Calculated properties

At the HSE level, KRhF6 (R-3) (at 10 GPa) shows a volume per atom of 11.8 A^3/atom.
According to r²SCAN, ZrWNb2N4 (P3m1, no. 156) has a DOS within ~0.2 eV of EF of 0.385 states/eV per atom.
According to r2SCAN+rVV10, Sc2InAlN4 (R-3m, no. 166) (-1.5% (0001) biaxial strain) has a theoretical band-gap energy of 1.75 eV.
According to mBJ, KN3 (R-3m, no. 166) has a me* of 1.87 m_0.
According to vdW-DF3-opt1, HgCdC4N4S4 (I-4, no. 82) has a volume per atom of 18.7 A^3/atom.
According to MS-B86bl, TiFeB2 (Amm2, no. 38) has an E_f of -0.62 eV per atom.
At the mTASK level, CsRbAu2O4 (Amm2, no. 38) (remark: doubtful) shows a mh* (harmonic average over directions) of 2.208 m_0.
According to DFT-LDA, Al5P3As2 (I-4m2, no. 119) has a volume per atom of 21.1 A^3/atom.
At the HSE level, TiAgF6 (P-1, no. 2) (+1.5% (001) biaxial strain) shows a net spin moment of 0.12 μB/atom.
According to HSE, CaRu2GeAs (I4mm) (on the lattice of SrRu2GeAs) has a theoretical band-gap energy of 0.00 eV.
According to r²SCAN, ZnSc2Hf (P4/mmm) (on the lattice of MgSc2Hf) has a mean nearest-neighbour distance of 3.109 angstrom and a Zn-site bond length averaged over the 12 nearest neighbours of 3.125 angstrom.
According to PET-OMat-S (machine-learned potential), CdHgZn2Te4 (Cm, no. 8) (uniaxial strain ε = +2% along [100]) (remark: without LO-TO splitting) has an ω_max(Γ) of 160 cm-1.
At the GGA-PBEsol level, SrLa2Ga3 (P4/mmm, no. 123) shows a DOS within ~0.2 eV of EF of 0.694 states/eV per atom.
According to PET-OMat-S (machine-learned potential), MgRuPdIn (F-43m) has a volume per atom of 16.4 A^3/atom.
At the r2SCAN+D3(BJ) level, Na3LiCl2I2 (C2, no. 5) (remark: doubtful: it includes the strain energy of another functional's geometry) shows a mixing enthalpy with respect to I-42d Li2ClI and I-42d Na2ClI of -0.866 meV/atom.
According to GGA-PBEsol, Mg2Zn4Se4STe (P1, no. 1) has a static dielectric constant ε0 of 9.4.
At the r²SCAN level, PdPtAgS3 (C2/m, no. 12) shows a mh* (harmonic average over directions) of 0.641 m_0, a max. Γ phonon freq. (computed cell) of 352.5 cm-1 and a mixing enthalpy with respect to P-3m1 Pd2AgS3 and P-3m1 Pt2AgS3 of -6.722 meV/atom.
At the DFT-LDA level, CoGaGe (F-43m, no. 216) (remark: without LO-TO splitting) shows an ω_max(Γ) of 234 cm-1.
According to r²SCAN, Al2Ga2TiO8 (C2/m, no. 12) has a max. Γ phonon freq. (computed cell) of 872.5 cm-1 and a mixing enthalpy with respect to C2/m Ga4TiO8 and C2/m Al4TiO8 of 6.706 meV/atom.
At the PET-OMAD-S+D3(BJ) (machine-learned potential) level, HfNb2O7 (Pa-3) shows a volume per atom of 19.0 A^3/atom.
According to r2SCAN+rVV10, SbAsO4 (I41/a, no. 88) has a mh* (harmonic average over directions) of 1.070 m_0.
According to PET-OMAD-S (machine-learned potential), Na2InAsI6 (R3, no. 146) has a stiffness matrix element C44 of 8.68 GPa, a VRH Poisson's ratio of 0.348, a longitudinal wave velocity of the polycrystalline aggregate of 2.258 km s⁻¹, a speed of sound (shear waves, polycrystal) of 1.091 km s⁻¹ and an elastic Debye temperature θD of 108.7 K.
According to GGA-PBEsol, LuPdCuSn (F-43m, no. 216) has a volume per atom of 17.5 A^3/atom.
At the r²SCAN level, MgCdPt2In2 (P-4m2) shows a volume per atom of 21.4 A^3/atom.
According to r²SCAN, RhPd (P-6m2) (remark: doubtful: a missing or small moment may come from starting with too little spin, or none) has a DOS within ~0.2 eV of EF of 2.052 states/eV per atom, an average Fermi velocity of 2.649 10⁵ m/s, a direction-averaged Drude plasma frequency of 6.251 eV, a basal-plane Drude plasma energy ħω_p of 6.183 eV, an ωp ∥ c of 6.385 eV and a bulk resistivity × MFP, directional mean of 4.978 10⁻¹⁶ Ω m².
According to MACE-MPA-0 (machine-learned potential), Ag2SiS3 (Cmc21, no. 36) has an elastic Debye temperature θD of 211.2 K.
According to GGA-PBEsol, Cs2LiInF6 (P-3m1, no. 164) (+0.75% shear deformation between [11-20] and [0001]) has a theoretical minimum direct energy gap of 5.622 eV.
According to DFT-LDA, TeAsBr (P3m1, no. 156) (remark: doubtful) has an average electronic part of the relative permittivity of 16.12 and a long-wavelength refractive index n∞ averaged over polarisation directions of 4.015.
At the GGA-PBEsol level, MgCdO2 (I-42d, no. 122) shows a mh* (harmonic average over directions) of 0.813 m_0, a modulus of rigidity (Hill average) of 29.85 GPa, a VRH Young's modulus of 82.22 GPa, a total energy with respect to the R-3m structure of 48.28 meV/atom and a VRH Poisson's ratio of 0.377.
At the DFT-LDA level, WMoS3Te (P3m1, no. 156) (with the lattice vectors of WVS3Te) shows a theoretical band-gap energy of 0.00 eV.
At the GGA-PBEsol level, Cs2H2STe (Pm, no. 6) shows a theoretical band-gap energy of 2.59 eV.
At the HSE12s level, Ti2ZnGe3 (Amm2, no. 38) ((100) plane strained biaxially by +2%, remaining dimensions unchanged) shows a theoretical band-gap energy of 0.00 eV.